Simulation summary

1. Sr6Y2Al4O15 (C2): r²SCANh static dielectric constant κ 16.2
2. LiBiO3 (Pccn): r²SCANh static dielectric constant κ 14.6